Computed values

* hexagonal GaAuZr (P6₃mc): r²SCAN+SOC (remark: doubtful: it includes the strain energy of another functional's geometry) formation energy -0.73 eV per atom
* hexagonal PdSc₆Si₂ (P6̄2m), (101̄0) face, 18.9 Å film: HSE N(E) within ~0.2 eV of EF 0.875 states/eV per atom
* orthorhombic SnCdK₂ (Cmcm), neutral cadmium vacancy (V_Cd), 32-atom cell: r²SCAN (remark: doubtful: the cell, or its vacuum, may be too small for this result) average nearest-neighbor outward relaxation at the defect site 0.304 Å, max. displacement of host atoms 0.304 Å
* triclinic ordered Ta₁.₅Nb₀.₅O₅ (P1), neutral tantalum vacancy (V_Ta) (site 1 of 3), 28-atom cell: r²SCAN total magnetization of the cell 1 μB, maximum site-projected spin moment 0.429 μB
* tetragonal YB₄ (P4/mbm), scandium substitutional on yttrium (Sc_Y), 1 in 8: HSE N(E) within ~0.4 eV of EF 0.096 states/eV per atom
* orthorhombic GaInCa₃ (Cmcm), (001) face, 7.9 Å film: vdW-DF-cx (remark: doubtful: it includes the strain energy of another functional's geometry) surface formation energy 0.83 J m-2
* orthorhombic ordered In₀.₆Ga₀.₄P (Imm2): PET-MAD-S 1.6 (machine-learned potential) lowest optical-branch frequency at the BZ center (negative for an imaginary mode) 60.94 cm-1
* AgAuCaSr, (110) thin film, about 8 Å thick, with Zn for the outermost Ag: r²SCAN E_vac − EF 2.82 eV
* GaNi₃Mn, (110) thin film, about 8 Å thick (on the ordered crystal's own axes), with Pd for the outermost Ni: GGA-PBEsol average nearest-neighbour interatomic distance 2.430 Å, height difference Δz between the highest and lowest atoms 7.416 Å, distance from a substituted site to the nearest host atom in the film 2.464 Å
* monoclinic ordered SrZr₀.₅Ti₀.₅O₃ (C2/m), neutral oxygen vacancy (V_O) (4-fold site), 30-atom cell: GGA-PBEsol (remark: doubtful: the moment doesn't fit the electron count, so bands are partly filled on this k-mesh) total magnetization of the cell 1.157 μB, maximum site-projected spin moment 0.113 μB
* tetragonal Al₂Ir₂La (P4/nmm), (100) face, 6.4 Å film: HSE E_vac − EF 3.96 eV
* monoclinic BiCuBaSe₃ (P2₁/m), (010) face, 8.3 Å film: N12 (remark: doubtful: it includes the strain energy of another functional's geometry) surface formation energy 0.30 J m-2